Calculated properties

With r²SCAN, we obtain for NiTiGeSi (space group No. 31) a formation enthalpy of -0.39 eV per atom.
With LDA, we obtain for NbMoRu3Co3 (space group Pm) (remark: doubtful: it includes the strain energy of another functional's geometry) a formation enthalpy of -0.10 eV per atom.
With LDA, we obtain for a 2D sheet of PbCl2 a formation enthalpy of -1.30 eV per atom.
With SevenNet-0 (machine-learned potential), we obtain for Co3Hf3GeSi2 (space group No. 189) a formation enthalpy of -0.76 eV per atom.
With MACE-MPA-0 (machine-learned potential), we obtain for PbSc2CuO6 (space group No. 187) a formation enthalpy of -2.11 eV per atom.
With GGA-PBE, we obtain for ZnMgO2 (space group No. 8) (ordering with Cm symmetry, 44% of pairs unlike) a formation enthalpy of -2.05 eV per atom.
With PET-OMat-S (machine-learned potential), we obtain for Al2NiCo (space group No. 123) a formation enthalpy of -0.62 eV per atom.
Calculations on Ta2LuAlO8 (space group No. 3) with r²SCAN (remark: doubtful: it includes the strain energy of another functional's geometry) yield a formation enthalpy of -3.38 eV per atom.
Calculations on GeCO4 (space group No. 3) with WC (remark: doubtful: it includes the strain energy of another functional's geometry) yield a formation enthalpy of -1.18 eV per atom.
With PBE+D3(BJ), we obtain for TaMoW2S8 (space group No. 156) a formation enthalpy of -1.02 eV per atom.
Calculations on Zn2CdMgO4 (space group No. 46) with GGA-PBEsol yield a formation enthalpy of -1.63 eV per atom.
Calculations on SnS2 (space group No. 227) with PET-OMat-S (machine-learned potential) yield a formation enthalpy of -0.38 eV per atom. Measurements on SnS2 (hexagonal, P-3m1) find a formation enthalpy of -153.6 kJ/mol (298.15 K).
Calculations on LiCsBr2 (space group P4/mmm) with PET-OMAD-S (machine-learned potential) yield a formation enthalpy of -1.55 eV per atom.
Calculations on TiWSi4 (space group Amm2) with GGA-PBE yield a formation enthalpy of -0.22 eV per atom.
With LDA, we obtain for TiHg2Se4 (space group No. 82) a formation enthalpy of -0.47 eV per atom.
With LDA, we obtain for Ga4Te2SeS (space group No. 156) (remark: doubtful: it includes the strain energy of another functional's geometry) a formation enthalpy of -0.43 eV per atom.
Calculations on Al2W3Ti3C4 (space group No. 164) with LAK (remark: doubtful: it includes the strain energy of another functional's geometry) yield a formation enthalpy of -0.48 eV per atom.
With RPBE, we obtain for a 2D sheet of CrCuO4 (remark: doubtful: it includes the strain energy of another functional's geometry) a formation enthalpy of -0.95 eV per atom.
Calculations on TaLaBa2O6 (space group No. 148) with GGA-PBE yield a formation enthalpy of -3.09 eV per atom.
Calculations on TiZrSr2O6 (space group No. 123) with GGA-PBEsol yield a formation enthalpy of -3.27 eV per atom.
Calculations on RuO2 (space group No. 141) with LAK (remark: doubtful: it includes the strain energy of another functional's geometry) yield a formation enthalpy of -1.12 eV per atom. As measured, RuO2 (P42/mnm) has a formation enthalpy of -1.05 eV/atom (298 K).
Calculations on TaMoSe4 (space group P2/m) with PET-OMAD-S (machine-learned potential) (remark: doubtful: it includes the strain energy of another functional's geometry) yield a formation enthalpy of -0.65 eV per atom.
Calculations on CoSi (space group No. 225) with GGA-PBEsol yield a formation enthalpy of 0.02 eV per atom. When CoSi (FeSi type, P213) is measured, the formation enthalpy is -24 kcal/mol.
Calculations on LiTaF3 (space group P63/mmc) with GGA-PBE yield a formation enthalpy of -1.91 eV per atom.